According to PBEsol+DMFT, CrFe3Ta4 (P4/mmm) has a largest long-lived d-shell local moment in the paramagnetic state of 0.989 μB and an instantaneous d-shell moment (maximum over sites) of 1.899 μB.
At the PBEsol+DMFT level, GeHfV (001) (P4/nmm) (7.2 Å thick layer) shows a largest long-lived d-shell local moment in the paramagnetic state of 0.261 μB, an instantaneous d-shell moment (maximum over sites) of 1.872 μB and a quasiparticle mass renormalization of 1.120.
At the PBEsol+DMFT level, SbTi3 (Pm-3m) shows a largest long-lived d-shell local moment in the paramagnetic state of 0.376 μB, an instantaneous d-shell moment (maximum over sites) of 1.699 μB and a quasiparticle mass renormalization of 1.377.
At the PBEsol+DMFT level, AlF6MnTl (P312) shows a largest long-lived d-shell local moment in the paramagnetic state of 4.920 μB and an instantaneous d-shell moment (maximum over sites) of 4.928 μB.
At the PBEsol+DMFT level, NiBi (Cmcm) shows a largest long-lived d-shell local moment in the paramagnetic state of 0.075 μB, an instantaneous d-shell moment (maximum over sites) of 0.960 μB and a quasiparticle mass renormalization of 1.333.
At the PBEsol+DMFT level, neutral Va_{Mg} (next to 12 Co and 4 Mg) in Co8Mg3Nb (P3m1) (periodic cell with 36 atoms) shows a largest long-lived d-shell local moment in the paramagnetic state of 0.636 μB and an instantaneous d-shell moment (maximum over sites) of 1.793 μB.
At the PBEsol+DMFT level, TiRuBi2O8 (Amm2) shows a largest long-lived d-shell local moment in the paramagnetic state of 0.483 μB, an instantaneous d-shell moment (maximum over sites) of 1.750 μB and a quasiparticle mass renormalization of 1.282.
According to PBEsol+DMFT, MnRuNiAl (F-43m) has a largest long-lived d-shell local moment in the paramagnetic state of 3.393 μB and an instantaneous d-shell moment (maximum over sites) of 3.592 μB.
According to PBEsol+DMFT, an atomically thin sheet of Br6GeMn2 (C2/m) (layer count 2) has a largest long-lived d-shell local moment in the paramagnetic state of 4.870 μB and an instantaneous d-shell moment (maximum over sites) of 4.883 μB.
At the PBEsol+DMFT level, gamma′-Fe3NNi shows a largest long-lived d-shell local moment in the paramagnetic state of 1.728 μB, an instantaneous d-shell moment (maximum over sites) of 2.346 μB and a quasiparticle mass renormalization of 3.935.
According to PBEsol+DMFT, InRu2Ta (P4/mmm) has a largest long-lived d-shell local moment in the paramagnetic state of 0.067 μB, an instantaneous d-shell moment (maximum over sites) of 1.470 μB and a quasiparticle mass renormalization of 1.170.
According to PBEsol+DMFT, neutral Va_{Hf} (14-fold site) in FeHf4Zn3 (P4/mmm) (periodic cell with 32 atoms) has a largest long-lived d-shell local moment in the paramagnetic state of 0.373 μB and an instantaneous d-shell moment (maximum over sites) of 1.724 μB.
At the PBEsol+DMFT level, neutral Ge_{Fe} (site 2 of 2) in Fe6GeMn (P-6m2) (periodic cell with 24 atoms) shows a largest long-lived d-shell local moment in the paramagnetic state of 3.368 μB and an instantaneous d-shell moment (maximum over sites) of 3.583 μB.
According to PBEsol+DMFT, B2NiO4 (C2/c) (remark: not the ground state) has a largest long-lived d-shell local moment in the paramagnetic state of 1.884 μB and an instantaneous d-shell moment (maximum over sites) of 1.914 μB.
At the PBEsol+DMFT level, Hf substituting for Zr in ZrNi3Si2 (P6/mmm) (1 in 6) shows a largest long-lived d-shell local moment in the paramagnetic state of 0.125 μB and an instantaneous d-shell moment (maximum over sites) of 1.000 μB.
At the PBEsol+DMFT level, neutral Va_{Mg} (site 3 of 3) in CoMg6NiO8 (P4/mmm) (periodic cell with 32 atoms) shows a largest long-lived d-shell local moment in the paramagnetic state of 3.775 μB and an instantaneous d-shell moment (maximum over sites) of 3.801 μB.
At the PBEsol+DMFT level, Co12P7Zr2 (P-6) shows a largest long-lived d-shell local moment in the paramagnetic state of 0.447 μB and an instantaneous d-shell moment (maximum over sites) of 1.449 μB.
According to PBEsol+DMFT, Mn_{Hf} (14-fold site) in CGaHf3 (Cmcm) (dopant: Mn, 16.7%) has a largest long-lived d-shell local moment in the paramagnetic state of 2.138 μB and an instantaneous d-shell moment (maximum over sites) of 2.752 μB.
According to PBEsol+DMFT, Pt_{Fe} in Co4FeZr (F-43m) (1 in every 4 substituted) has a largest long-lived d-shell local moment in the paramagnetic state of 2.680 μB and an instantaneous d-shell moment (maximum over sites) of 2.849 μB.
According to PBEsol+DMFT, AuInNi2 (Fm-3m) has a largest long-lived d-shell local moment in the paramagnetic state of 0.100 μB, an instantaneous d-shell moment (maximum over sites) of 0.966 μB and a quasiparticle mass renormalization of 1.503.
According to PBEsol+DMFT, rocksalt NiO (remark: not the ground state) has a largest long-lived d-shell local moment in the paramagnetic state of 1.888 μB and an instantaneous d-shell moment (maximum over sites) of 1.916 μB.
According to PBEsol+DMFT, neutral Va_{Se} (3-fold site) in Cr4SbSe8 (R-3m) (periodic cell with 26 atoms) has a largest long-lived d-shell local moment in the paramagnetic state of 3.466 μB and an instantaneous d-shell moment (maximum over sites) of 3.664 μB.
At the PBEsol+DMFT level, LaCuO3 (R-3c) shows a largest long-lived d-shell local moment in the paramagnetic state of 0.106 μB, an instantaneous d-shell moment (maximum over sites) of 0.941 μB and a quasiparticle mass renormalization of 1.318.
At the PBEsol+DMFT level, BCo6Ge2 (P-62m) shows a largest long-lived d-shell local moment in the paramagnetic state of 0.467 μB, an instantaneous d-shell moment (maximum over sites) of 1.470 μB and a quasiparticle mass renormalization of 1.796.